Simulation summary

ZnV2O6 (space group C2) | PBEsol | shortest distance from Zn to its first shell of neighbours: 1.909 Å | longest distance from Zn to its first shell of neighbours: 1.962 Å
MgZn2O3 (space group Cm) | r2SCAN | shortest distance from Zn to its first shell of neighbours: 1.970 Å | longest distance from Zn to its first shell of neighbours: 1.994 Å
ordered Mg₀.₂₅Zn₀.₇₅O (space group No. 8) | PBEsol | shortest distance from Zn to its first shell of neighbours: 1.966 Å | longest distance from Zn to its first shell of neighbours: 1.994 Å
O₃SiZn (space group No. 12) | PBE | shortest distance from Zn to its first shell of neighbours: 1.922 Å | longest distance from Zn to its first shell of neighbours: 2.035 Å